Calculated properties

With r²SCAN, we obtain for Sc6FeSb2 (space group P-62m) an unscreened Drude plasma frequency ħω_p of 1.76 eV, a minimum unscreened ħω_p over polarizations of 1.68 eV, a position of the lowest plasmon resonance of 14.86 eV, a solar absorptance αs (opaque) of 51 %, a VLT (10 nm film) of 35 % and a width of the hyperbolic region of 0.00 eV. Calculations on orthorhombic La2Pd2Sn (space group Immm) with r²SCAN yield an unscreened Drude plasma frequency ħω_p of 2.48 eV, a minimum unscreened ħω_p over polarizations of 2.18 eV, a position of the lowest plasmon resonance of 11.64 eV, a solar absorptance αs (opaque) of 48 %, a VLT (10 nm film) of 28 % and a width of the hyperbolic region of 0.00 eV. Calculations on cubic Zr3Sn (space group Pm-3m) with r²SCAN yield an unscreened Drude plasma frequency ħω_p of 4.12 eV, a position of the lowest plasmon resonance of 16.08 eV, a plasmonic quality factor −ε1/ε2 at 633 nm of 0.11, a solar absorptance αs (opaque) of 39 %, a VLT (10 nm film) of 27 % and an average interband ε₂ between 800 and 2500 nm of 44. With r²SCAN, we obtain for tetragonal Sc3Ag2Ga (space group P4/mmm) an unscreened Drude plasma frequency ħω_p of 3.90 eV, a minimum unscreened ħω_p over polarizations of 3.23 eV, a position of the lowest plasmon resonance of 12.03 eV, a plasmonic quality factor −ε1/ε2 at 633 nm of 0.28, a solar absorptance αs (opaque) of 45 % and a VLT (10 nm film) of 36 %. Calculations on orthorhombic SrIrAl2 (space group Cmcm) with r²SCAN yield an unscreened Drude plasma frequency ħω_p of 4.24 eV, a minimum unscreened ħω_p over polarizations of 1.92 eV, a position of the lowest plasmon resonance of 13.85 eV, a plasmonic quality factor −ε1/ε2 at 633 nm of 0.92, a solar absorptance αs (opaque) of 42 % and a VLT (10 nm film) of 48 %. With r²SCAN, we obtain for monoclinic Ta3W (space group P2/m) an unscreened Drude plasma frequency ħω_p of 7.28 eV, a minimum unscreened ħω_p over polarizations of 6.78 eV, a position of the lowest plasmon resonance of 23.33 eV, a solar absorptance αs (opaque) of 35 %, a VLT (10 nm film) of 27 % and a width of the hyperbolic region of 0.00 eV. With r²SCAN, we obtain for cubic Y2CuAl (space group Fm-3m) an unscreened Drude plasma frequency ħω_p of 3.09 eV, a position of the lowest plasmon resonance of 12.78 eV, a plasmonic quality factor −ε1/ε2 at 633 nm of 0.04, a solar absorptance αs (opaque) of 48 %, a VLT (10 nm film) of 31 % and an average interband ε₂ between 800 and 2500 nm of 28. With r²SCAN, we obtain for monoclinic Hf2AuGa3 (space group Cm) an unscreened Drude plasma frequency ħω_p of 3.57 eV, a minimum unscreened ħω_p over polarizations of 3.24 eV, a position of the lowest plasmon resonance of 15.03 eV, a solar absorptance αs (opaque) of 45 %, a VLT (10 nm film) of 22 % and a width of the hyperbolic region of 0.00 eV. Calculations on orthorhombic NiIn3 (space group Cmcm) with r²SCAN yield an unscreened Drude plasma frequency ħω_p of 5.69 eV, a minimum unscreened ħω_p over polarizations of 5.24 eV, a position of the lowest plasmon resonance of 12.20 eV, a plasmonic quality factor −ε1/ε2 at 633 nm of 0.42, a solar absorptance αs (opaque) of 29 % and a VLT (10 nm film) of 14 %. With r²SCAN, we obtain for tetragonal Ir8Pd (space group I4/mmm) an unscreened Drude plasma frequency ħω_p of 6.84 eV, a minimum unscreened ħω_p over polarizations of 6.73 eV, a plasmonic quality factor −ε1/ε2 at 633 nm of 0.75, a solar absorptance αs (opaque) of 20 %, a VLT (10 nm film) of 9 % and a width of the hyperbolic region of 0.00 eV. Calculations on tetragonal Fe3Pt4Ag (space group P4/mmm) with r²SCAN yield an unscreened Drude plasma frequency ħω_p of 6.44 eV, a minimum unscreened ħω_p over polarizations of 5.14 eV, a position of the lowest plasmon resonance of 22.95 eV, a plasmonic quality factor −ε1/ε2 at 633 nm of 0.05, a solar absorptance αs (opaque) of 35 % and a VLT (10 nm film) of 17 %. With r²SCAN+rVV10, we obtain for La2Os2Cl (space group P63/mmc) an unscreened Drude plasma frequency ħω_p of 2.90 eV, a minimum unscreened ħω_p over polarizations of 0.83 eV, a position of the lowest plasmon resonance of 11.06 eV, a solar absorptance αs (opaque) of 57 %, a VLT (10 nm film) of 39 % and a width of the hyperbolic region of 0.00 eV. Calculations on hexagonal MgNi3Sn2 (space group P6/mmm) with r²SCAN yield an unscreened Drude plasma frequency ħω_p of 4.62 eV, a minimum unscreened ħω_p over polarizations of 3.51 eV, a position of the lowest plasmon resonance of 15.22 eV, a plasmonic quality factor −ε1/ε2 at 633 nm of 0.28, a solar absorptance αs (opaque) of 43 % and a VLT (10 nm film) of 36 %. Calculations on hexagonal Sc5CuIn3 (space group P63/mcm) with r²SCAN yield an unscreened Drude plasma frequency ħω_p of 2.22 eV, a minimum unscreened ħω_p over polarizations of 1.64 eV, a position of the lowest plasmon resonance of 13.48 eV, a plasmonic quality factor −ε1/ε2 at 633 nm of 0.45, a solar absorptance αs (opaque) of 44 % and a VLT (10 nm film) of 43 %. Calculations on monoclinic Ca8AgGa2 (space group C2/m) with r²SCAN yield an unscreened Drude plasma frequency ħω_p of 1.84 eV, a minimum unscreened ħω_p over polarizations of 1.52 eV, a position of the lowest plasmon resonance of 10.24 eV, a plasmonic quality factor −ε1/ε2 at 633 nm of 0.46, a solar absorptance αs (opaque) of 41 % and a VLT (10 nm film) of 37 %. Calculations on tetragonal BaCu2SbAs (space group P4/nmm) with r²SCAN yield an unscreened Drude plasma frequency ħω_p of 4.37 eV, a minimum unscreened ħω_p over polarizations of 2.44 eV, a position of the lowest plasmon resonance of 12.45 eV, a solar absorptance αs (opaque) of 49 %, a VLT (10 nm film) of 47 % and a width of the hyperbolic region of 0.03 eV.